First-principles data

Calculations on PH<sub>3</sub>(ads) on bare cubic-phase TaN(100), distorted (molecularly adsorbed at 0.65 per nm²) with r2SCAN+rVV10 (remark: the thin slab distorts; the surface is metastable, as it has a lower form) yield a d<sub>min</sub>(P_ads-Ta_surf) of 2.58 angstrom and a largest-magnitude change in P-H bond length on adsorption (signed) of -0.006 angstrom.
Calculations on PH3 adsorbed on bare Ta(110) (coverage 0.81 per nm², reacted: split into P (on Ta) and 3 × H (on Ta), 3 P-H bonds opened) with RPBE yield a d<sub>min</sub>(P_ads-Ta_surf) of 2.46 angstrom.